[DFT (r2SCAN)] Ir8Nb2PbMg5 (space group Cmmm), middle pair: minimum distance between the two lead atoms = 4.436 Å
[hybrid DFT (HSE06)] PbSn5SiO8 (space group P1), close pair: minimum distance between the two lead atoms = 3.613 Å
[DFT (r2SCAN)] W8PbTa7 (space group C2/m), close pair: minimum distance between the two lead atoms = 3.070 Å
[DFT (PBEsol)] V7PbAl4C4 (space group P-6m2), middle pair: minimum distance between the two lead atoms = 3.737 Å